lepidocrocite (ferric oxyhydroxide) [Cmcm, orthorhombic] | r²SCAN+U | maximum magnetic moment on an individual atom 3.96 μ_B | saturation magnetization 0.00 T | ferromagnetic stabilization energy relative to the lowest competing magnetic order -110 meV per magnetic atom [expt.: FeO2H (α (goethite), Pnma): ordered moment 4 μB (for Fe); FeO2H (goethite, Pnma): saturation magnetisation 0.0025 T (weak parasitic ferromagnetism, approximate)]